Simulation summary

According to HSE06, V_O + H near the interface of a-HfO2 on a-InGa3Zn2O8 (0.7 Å into the a-InGa3Zn2O8 from interface 2) (remark: one site in one model; the passivant doesn't stay bonded at the defect; its depth differs with its charge) has a net spin polarization N↑ − N↓ in charge state +3 of 0.00 μ_B, a distance from the H atom to its nearest bonded neighbor, O, in the +3 charge state of 0.960 Å and an intrinsic atomic orbital (IAO) partial charge of H in charge state +3 of 0.37 e.